When Ni impurity at the Σ27 (115)/[11̄0] symmetric tilt grain boundary in fcc Cu (solute in place of Cu, solute density per area 1.0 nm⁻²) is calculated with r2SCAN + Landauer transport (remark: this method missed its lab check on pure metals' clean boundaries; may depend on the cell's size; the solute hardly binds there; the solute's site lies off the boundary plane; may not be converged; the boundary changed form in its last relaxation), the specific resistance added to the clean boundary's is 0.010 fΩ m², the specific resistance is 0.132 fΩ m², the mean electron reflection probability is 13.0 % and the Landauer conductance per area is 0.9833 ×10¹⁵ S/m². We ran LAK + Landauer transport on Ti at the Σ3 (112)[11̄0] symmetric tilt grain boundary (coherent twin) in bcc W (solute in place of W, solute density per area 1.36 nm⁻²) (remark: the same calculation in r2SCAN missed its lab check on pure metals' clean boundaries; the solute hardly binds there; the solute's site lies off the boundary plane; the functionals differ widely on the added resistance; may not be converged) and found that its specific resistance added to the clean boundary's is 0.14 fΩ m², its specific resistance is 1.25 fΩ m², its mean electron reflection probability is 47.7 % and its Landauer conductance per area is 0.3825 ×10¹⁵ S/m². When F at a (112̄3)[11̄00] STGB in hcp Ru (solute in place of Ru, solute density per area 1.21 nm⁻²) is calculated with LAK + Landauer transport (remark: the same calculation in r2SCAN missed its lab check on pure metals' clean boundaries; may not be converged), the specific resistance added to the clean boundary's is 0.052 fΩ m², the specific resistance is 0.709 fΩ m², the mean electron reflection probability is 55.4 % and the Landauer conductance per area is 0.7806 ×10¹⁵ S/m².